Computed values

Sb substituting for one Ta atom at a depth of 4.6 Å in Ta(110) by RPBE on rescaled rev-vdW-DF2 geometries (remark: the same calculation in rev-vdW-DF2 missed its lab check on pure metals) => Sb-on-Ta defect formation energy E_f (chemical potentials: gas-phase SbH₃ − 3/2 H₂ for Sb, elemental solid for Ta) -1.14 eV
Sn substituting for one Ru atom at a depth of 4.2 Å in Ru(0001) by rev-vdW-DF2 (remark: this method missed its lab check on pure metals) => energy change on replacing one ruthenium atom with tin (source: solid α-tin, sink: solid ruthenium) 0.81 eV